{"compound": "P42/nmc-phase HfO₂ whose cation sites are 6.25% Eu and whose O sites are 1.56% vacant, the vacancies compensating the dopant", "system": "fully relaxed, single Hf₃₀Eu₂O₆₃ SQS", "method": "GGA-PBEsol", "remark": "the same calculation in r2SCAN+rVV10 missed its lab check; the tetragonal cell is distorted, and is tetragonal only on average; the cell is held, and may deform if free", "average clamped static dielectric constant": 54.8, "lowest principal clamped static permittivity ε^S": 23.6, "median principal value of the static relative permittivity tensor, constant strain": 61.2, "maximum principal value of the clamped static dielectric tensor (constant strain)": 79.5}
{"compound": "amorphous Al2O3 with 7.2 OH per nm²", "system": "H2 adsorbed on a full inhibitor layer of hexamethyldisilazane (bound by SiMe3(NHSiMe3) + H* → SiC3H9* + SiC3H11N; 2.7 per nm²), 1.11 nm² cell", "method": "r²SCAN+rVV10", "remark": "this method missed its lab check on layers' densities and losses; one patch of a glass that a learned potential made; the slab has a lower form", "non-dissociative adsorption energy (negative if bound) [eV]": -0.05}
{"compound": "monoclinic hafnia", "space_group": "P2₁/c", "system": "substitutional Au impurity at the Hf site (Au_Hf), charge +2, spin 1/2, about C1 symmetry, nucleus: O with 3 Hf at 2.06 to 2.11 Å, 2.59 Å from the atom with the most spin", "method": "r²SCAN on HSE06 geometries", "remark": "in a test radical the isotropic part was over 25% off the all-electron value", "¹⁷O isotropic hyperfine coupling constant [MHz]": -19.2, "¹⁷O anisotropic HFCC A_aniso (A∥ = A_iso + 2A_aniso) [MHz]": -20.2}
{"compound": "gaseous Ru(C4H6)", "system": "name: (butadiene)ruthenium", "method": "r²SCAN-D4//ωB97X-D3(BJ)", "remark": "not checked against measurements", "ionisation energy (vertical) [eV]": 6.36, "adiabatic IE [eV]": 6.30, "vertical electron affinity (VEA) [eV]": 0.43, "EA (adiabatic) [eV]": 0.47, "negative-ion vertical detachment energy [eV]": 0.45}
{"compound": "O-terminated TiN(111) (1 ML of O on the sites of the next N layer, with H on one third of the O atoms)", "system": "C atom (bonded to 3 C) of intact adsorbed benzaldehyde, surface coverage 1.08 nm⁻²", "method": "r²SCAN ΔSCF on r²SCAN+rVV10 geometries", "remark": "its lab check passed, but had no case like this; an idealized termination; a bond of the surface opens", "C 1s core-level binding energy relative to EF (calibrated against one experimental peak) [eV]": 284.80}
{"compound": "lone Ru adatom on the Cr-alloyed W(110) surface, with Cr in 25% of top-layer sites", "method": "transition-state theory on r²SCAN+rVV10 with PBEsol's prefactor", "remark": "not checked against measurements; the slab's magnetism may be an artefact; the added element's arrangement is assumed", "hop frequency per pathway in the easiest direction at 25 °C [s⁻¹]": 0.0084, "hop frequency per pathway in the easiest direction at 100 °C [s⁻¹]": 6.4, "hop frequency per pathway in the easiest direction at 250 °C [s⁻¹]": 12000, "hop frequency per pathway in the easiest direction at 400 °C [s⁻¹]": 820000}
{"compound": "rock salt AlN with compensating vacancies on 4.17% of the cation sites and compensating vacancies on 4.17% of the N sites", "system": "fully relaxed Al₄₆N₄₆ supercell", "method": "r²SCAN", "a [Å]": 4.052}
{"compound": "low quartz (silica)", "system": "missing Si atom next to Li in an interstitial position (v_Si–Liᵢ), charge -2, spin 1/2, about C1 symmetry, nucleus: Si with 4 O at 1.59 to 1.65 Å, 3.59 Å from the atom with the most spin", "method": "PBEsol on HSE06 geometries", "remark": "HSE06, which gave the structure, may spread the hole too far", "spin-up minus spin-down electron count in the atom's Voronoi cell [electrons]": 0.014}
{"compound": "hydrolytic Si–N scission mediated by aqueous H₃PO₄ in a Si(NH₂)₃-N(SiH₃)₂ cluster representing silicon nitride", "system": "microsolvated by 3 extra waters, 1 mol/L etchant, associative route", "method": "ωB97M-V/C-PCM//B3LYP-D4", "remark": "this method missed its lab check; in ωB97M-V/SMD it lies below a neighboring minimum, so is no barrier from that side", "free energy of the third activated complex (H transfer) relative to the sum of the individual reactant free energies at 25 °C [kJ/mol]": -31.3}
{"compound": "gallium zinc oxide (amorphous, 1 Ga per 2 Zn)", "system": "O vacancy (charge +1; the missing O was bonded to 1 Ga and 3 Zn; nearest metals Ga at 1.7 Å, Zn at 1.8 Å, Zn at 2.6 Å, Zn at 2.6 Å and Zn at 3.5 Å)", "method": "HSE06 on r²SCAN geometries", "remark": "not checked against measurements; a learned potential made the glass; this form is never the stable one in HSE06", "root-mean-square width of the entire electron spin resonance spectrum arising from indium, gallium and hydrogen hyperfine interactions [mT]": 72.9, "rms width of the whole ESR spectrum from In, Ga and H hyperfine coupling with the dominant nucleus omitted [mT]": 2.1, "spin-density participation ratio normalised to a cell of about 160 atoms": 0.038}
{"compound": "rutile TiO2", "space_group": "P42/mnm", "system": "F on O's site, charge 0, spin 1/2, about Cs symmetry, nucleus: Ti with 6 O at 1.92 to 2.00 Å, 3.5 Å from the atom with the most spin", "method": "HSE06", "remark": "hardly checked against measurements for such a metal; much of the isotropic part may be the PAW potential's error; the orbital term is left out, and may be large", "isotropic part of the ⁴⁷Ti hyperfine tensor [MHz]": -3.58}
{"compound": "reaction of the F⁻ anion with the silicon nitride model compound Si(OH)₂F-NHSiH₃ to break the Si–N bond under aqueous conditions", "system": "microsolvated by 3 extra waters, 1 mol/L etchant, associative route", "method": "DLPNO-CCSD(T)/CBS//B3LYP-D4 plus ωB97M-V/SMD solvation", "remark": "this method missed its lab check; the change with temperature is unreliable; ωB97M-V's Si-N barriers are far below those from measured etch rates", "log10 of the reaction rate per bond in 1/s from the Eyring equation at 80 °C with 1 M etchant": 1.8}
{"compound": "antipolar Pbca polymorph of HfO₂ co-substituted with gadolinium (12.5% of metal sites) and titanium (6.25% of metal sites) and compensated by oxygen vacancies (3.12% of oxygen sites)", "system": "fully relaxed, single Hf₂₆Gd₄Ti₂O₆₂ SQS", "method": "GGA-PBEsol", "remark": "not checked against measurements; the polar phase is strongly distorted", "E − E_Pca2_1 [meV per formula unit]": -10.3}
{"compound": "cyclo[CCCH₂CH₂CCCH₂CH]* → CCH₂CH₂CCCH₂CHC* on Ir(111)", "method": "rev-vdW-DF2", "remark": "this method missed its lab check", "barrier height from the adsorbed reactant to the transition state [eV]": 1.03}
{"compound": "a 5-layer stack of WS2 in AbA BcB CaC AbA BaB stacking", "system": "sites lettered from the bottom, anions in capitals", "method": "rev-vdW-DF2", "remark": "not checked against measurements", "energy of the valence band top measured from the vacuum level above [eV]": -5.407, "conduction band edge Ec relative to the vacuum level on the upper side [eV]": -4.360}
{"compound": "clean Si(001)-(2×1) surface", "system": "band of the Si-H stretch of SiH bonded to three Si (one mode per cell) at the reacting site after the step H2O(g) → OH* + H* (at the two atoms of one dimer (bare Si and bare Si)), in-plane cell area of 2.4 nm²", "method": "GGA-PBEsol", "remark": "the product may have lower forms", "wave number (harmonic) [cm⁻¹]": 2096}